{"formula": "AsTeSe", "sg": "C2/m", "case": "electrons", "xc": "r²SCAN + SOC", "remark": "The undoped crystal's own electrons and holes change the coefficient by 10 μV/K or more up to 10¹⁸ per cm³ at 300 K, up to 10¹⁹ at 600 K and up to 10²⁰ at 900 K, and the second set's often at heavier doping and lower temperature too. Those values, of which some even have their sign reversed, hang on the gap, and on giving electrons and holes the same relaxation time. r2SCAN usually makes a gap too narrow. HSE06 gives these bands a gap of 0.43 eV", "Seebeck coefficient (1e+18 cm⁻³ doping, 900 K) [uV/K]": 66, "Seebeck coefficient (1e+19 cm⁻³ doping, 900 K) [uV/K]": -30, "Seebeck coefficient (1e+20 cm⁻³ doping, 900 K) [uV/K]": -262, "Seebeck coefficient (1e+21 cm⁻³ doping, 900 K) [uV/K]": -131}
{"formula": "AgCuAl₂S₄", "sg": "I-42m", "case": "n-type conduction", "xc": "HSE06 + SOC", "Seebeck coefficient (1e+18 cm⁻³ doping, 900 K) [uV/K]": -463, "Seebeck coefficient (1e+19 cm⁻³ doping, 900 K) [uV/K]": -269, "Seebeck coefficient (1e+20 cm⁻³ doping, 900 K) [uV/K]": -108}